Simulation summary

At the r²SCAN on HSE06 geometries level, a W-for-Hf substitution (W_Hf) in o-HfO2 (Pca2_1) (charge -2, spin 1, about C1 symmetry, nucleus: O with 3 Hf at 2.02 to 2.76 Å and 1 W at 2.09 Å, 2.09 Å from the atom with the most spin) (remark: this charge is never the stable one; the electron may be partly the host's own; in a test radical the isotropic part was over 25% off the all-electron value) shows an isotropic hyperfine interaction with the oxygen-17 nucleus of -1.54 MHz and a ¹⁷O anisotropic hfi parameter (A∥ − a)/2 of 2.32 MHz.